Calculations on RhGeAs (space group P2_1/c) (start: r²SCAN) with G0W0's levels and their symmetry (from r2SCAN, with HSE06's spin-orbit coupling) yield a classification margin from one-shot GW of 0.08 eV and an E_inv (G0W0, negative for inverted bands) of 0.08 eV.
Calculations on In2GeS (space group P-4m2) (start: HSE06) with G₀W₀@HSE06 with spin-orbit coupling yield a classification margin from one-shot GW of 0.57 eV and an E_inv (G0W0, negative for inverted bands) of 0.57 eV.
Calculations on Bi2Te2Se (space group R-3m) (start: HSE06) with G₀W₀@HSE06 with spin-orbit coupling yield a classification margin from one-shot GW of 0.55 eV and an E_inv (G0W0, negative for inverted bands) of -0.55 eV.
With G₀W₀@HSE06 with spin-orbit coupling, we obtain for Cr3MoHf2 (space group R-3m) (start: HSE06) a classification margin from one-shot GW of 0.03 eV and an E_inv (G0W0, negative for inverted bands) of -0.62 eV.
With G0W0's levels and their symmetry (from r2SCAN, with HSE06's spin-orbit coupling), we obtain for Bi2Pb3Se6 (space group R-3m) (start: r²SCAN) a classification margin from one-shot GW of 0.13 eV and an E_inv (G0W0, negative for inverted bands) of 0.13 eV.